{"formula": "Pb2SnCd2S5", "sg": "R3m", "xc": "revPBE", "calculated smallest direct gap [eV]": 0.698}